First-principles data

Calculations on Au on In's site in zinc-blende InP [F-43m] (in its lowest form at each charge) with DD-r2SCAN (remark: the spin is unsure) yield a minimum principal component of the elastic dipole tensor for q = 0 (positive = expansive) of -5.9 eV, an intermediate principal elastic dipole component, charge 0 (sign convention: positive = expansive) of -5.3 eV and a maximum eigenvalue of the elastic dipole tensor Pij for q = 0 (positive = expansive) of 0.5 eV.

Calculations on a germanium-for-zirconium substitution paired with a silicon-for-zirconium substitution in m-ZrO₂ (charge +1, spin 1/2, about C1 symmetry, nucleus: O with 3 Zr at 2.03 to 2.21 Å, 2.79 Å from the atom with the most spin) with DFT-HSE06 yield an atomic p spin population ρp (PAW sphere) of 0.021 electrons.